| Formula | Symmetry | System | Functional | Frequency at which the normalised accumulated lattice thermal conductivity reaches 50% [cm^-1] | Frequency at which the normalised accumulated lattice thermal conductivity reaches 90% [cm^-1] |
|---|---|---|---|---|---|
| CuS2Sc | Pnma | T = 300 K | r2SCAN | 44 | 150 |